Computed values

Formula  Symmetry  System  Method  Computed smallest direct gap [eV]  measured
Al$_2$CS  R3m  (11-20) facet, 10.4 Å thin film  r2SCAN+D3(BJ)  1.282  -
Sc$_5$InN$_6$  C2/m  -  WC  0.478  -
hexagonal lanthanum oxide  -  (0001) facet, 12.4 Å thin film  DFT (PBE)  4.100  La2O3 (C-form, Ia-3): optical gap 5.6 eV (film, onset of strong absorption, UV absorption edge)
zinc-blende indium antimonide  -  (110) facet, 18.8 Å thin film  PBE+D3(BJ)  0.260  bulk InSb (ZnS type, F-43m): band gap 0.17 eV (298 K)